Computed values

Task: estimate the ωB97M-V/SMD//B3LYP-D4 result for HF/HCl-induced Si–O scission in SiF3-OSiH3 (a cluster mimicking SiO2) in aqueous medium (3 additional explicit water molecules, 1 M preassociated etchant, associative pathway) (remark: this method missed its lab check).
Answer: ΔGPC relative to isolated reactants (T = 25 °C) 23.0 kJ mol⁻¹

Task: estimate the PBE0-D3(BJ)/SMD//B3LYP-D4 result for the aqueous cleavage of the Si-F bond of Si(OSiH3)3-F (a cluster model of fluorinated SiO2) by water (helped by F⁻) (3 additional explicit water molecules, 1 M etchant, associative mechanism) (remark: this method missed its lab check).
Answer: ΔGPC relative to isolated reactants (T = 25 °C) 19.3 kJ mol⁻¹

Task: estimate the r2SCAN-D4/SMD//B3LYP-D4 result for the Sn–O bond-breaking reaction of the SnO2 model cluster Sn(OH)3-OSn(OH)3 with HO2⁻ (O–O bond retained) in water (3 added explicit waters, c(etchant) = 1 mol/L, via initial addition of the new group to the metal) (remark: this method missed its lab check; includes the metal's uptake of water; the metal may hold too few waters; forms with a further bridge, which can be much lower, were left out).
Answer: ΔGPC relative to isolated reactants (T = 25 °C) -105.6 kJ mol⁻¹

Task: estimate the PBE0-D3(BJ)/SMD//B3LYP-D4 result for Ga–O bond cleavage by F⁻ in the gallium silicate cluster model Ga(OH)2(H2O)-OSi(OH)3 in aqueous solution (3 added explicit waters, c(etchant) = 1 mol/L, via initial addition of the new group to the metal) (remark: this method missed its lab check; includes the metal's uptake of water; the metal may hold too few waters; forms with a further bridge, which can be much lower, were left out).
Answer: ΔGPC relative to isolated reactants (T = 25 °C) -23.0 kJ mol⁻¹

Q: What does ωB97M-V/SMD//B3LYP-D4 give for the aqueous cleavage of the Si-O bond of Si(OH)2-O in the ring Si(OH)2O(SiH2O)4 (a cluster model of SiO2) by acid hydrolysis with H3O⁺ (3 additional explicit water molecules, 1 M etchant, associative mechanism) (remark: this method missed its lab check; probably too high, as the hydronium must stay beside the bond)?
A: The ΔGPC relative to isolated reactants (T = 25 °C) is 52.2 kJ mol⁻¹.

Q: What does ωB97M-V/C-PCM//B3LYP-D4 give for the aqueous cleavage of the Si-N bond of Si(NH2)2F-NHSiH3 (a cluster model of silicon nitride) by OH⁻ (2 further explicit waters, etchant at 1 mol/L, associative path) (remark: this method missed its lab check)?
A: The ΔGPC relative to isolated reactants (T = 25 °C) is -37.4 kJ mol⁻¹.

Task: estimate the ωB97M-V/C-PCM//B3LYP-D4 result for the cleavage of the Si–N bond of the silicon nitride cluster model Si(NH2)(OH)2-N(SiH3)2 by H3PO4 in aqueous solution (3 additional explicit water molecules, 1 M etchant, associative mechanism) (remark: this method missed its lab check).
Answer: ΔGPC relative to isolated reactants (T = 25 °C) -14.8 kJ mol⁻¹

Q: What does ωB97M-V/C-PCM//B3LYP-D4 give for the aqueous cleavage of the Ge-Si bond of Ge(SiH3)(OH)2-SiH3 (a cluster model of SiGe) by F⁻ (3 further explicit waters, etchant at 1 mol/L, associative path) (remark: this method missed its lab check)?
A: The ΔGPC relative to isolated reactants (T = 25 °C) is -8.1 kJ mol⁻¹.

Q: What does r2SCAN-D4/SMD//B3LYP-D4 give for Si(OH)3-SiH3 + HO2⁻ (aqueous Si–Si cleavage, O–O bond retained, Si cluster model) (3 additional explicit water molecules, 1 M etchant, associative mechanism) (remark: this method missed its lab check)?
A: The ΔGPC relative to isolated reactants (T = 25 °C) is -96.7 kJ mol⁻¹.

Task: estimate the PBE0-D3(BJ)/SMD//B3LYP-D4 result for the aqueous cleavage of the In-O bond of In(OH)2(H2O)-OSi(OH)3 (a cluster model of a silicate of In) by F⁻ (3 further explicit waters, etchant at 1 mol/L, a path on which the metal first binds the new group) (remark: this method missed its lab check; includes the metal's uptake of water; the metal may hold too few waters; forms with a further bridge, which can be much lower, were left out).
Answer: ΔGPC relative to isolated reactants (T = 25 °C) -14.5 kJ mol⁻¹

Q: What does PBE0-D3(BJ)/SMD//B3LYP-D4 give for the aqueous cleavage of the P-O bond of PO(OH)2-OSi(OH)3 (a cluster model of phosphosilicate glass) by HF with H3O⁺ (3 additional explicit water molecules, 1 M preassociated etchant, associative pathway) (remark: this method missed its lab check)?
A: The ΔGPC relative to isolated reactants (T = 25 °C) is -5.5 kJ mol⁻¹.

Task: estimate the r2SCAN-D4/SMD//B3LYP-D4 result for the aqueous cleavage of the Si-Si bond of Si(SiH3)(NH2)(OH)-SiH3 (a cluster model of silicon with nitrogen) by OH⁻ (3 further explicit waters, etchant at 1 mol/L, associative path) (remark: this method missed its lab check).
Answer: ΔGPC relative to isolated reactants (T = 25 °C) -108.2 kJ mol⁻¹

Q: What does r2SCAN-D4/SMD//B3LYP-D4 give for the aqueous cleavage of the Si-O bond of Si(OH)3-OGe(OH)3 (a cluster model of SiGe's oxide) by HF2⁻ (3 further explicit waters, etchant at 1 mol/L, associative path) (remark: this method missed its lab check)?
A: The ΔGPC relative to isolated reactants (T = 25 °C) is -21.5 kJ mol⁻¹.

Task: estimate the ωB97M-V/C-PCM//B3LYP-D4 result for the aqueous cleavage of the Si-O bond of Si(OSiH3)2F-OSiH3 (a cluster model of SiO2) by HF2⁻ (3 further explicit waters, etchant at 1 mol/L, associative path) (remark: this method missed its lab check).
Answer: ΔGPC relative to isolated reactants (T = 25 °C) 10.7 kJ mol⁻¹

Q: What does ωB97M-V/SMD//B3LYP-D4 give for the aqueous cleavage of the Si-C bond of SiF3-CH3 (a cluster model of a low-k organosilicate) by HF2⁻ (3 further explicit waters, etchant at 1 mol/L, associative path) (remark: this method missed its lab check)?
A: The ΔGPC relative to isolated reactants (T = 25 °C) is -95.4 kJ mol⁻¹.

Task: estimate the LC-ωPBE-D3(BJ)/SMD//B3LYP-D4 result for OH⁻ attack on a SiH2(OH)-Ge(GeH3)3 cluster representing SiGe with Si–Ge bond rupture in aqueous medium (3 additional explicit water molecules, 1 M etchant, associative mechanism) (remark: this method missed its lab check).
Answer: ΔGPC relative to isolated reactants (T = 25 °C) -69.1 kJ mol⁻¹